Calculated properties

According to r²SCAN, Y₂Ru₅B₄ (space group Fmmm, No. 69) has a resistivity times mean free path along worst axis of 18.8 ×10⁻¹⁶ Ω m².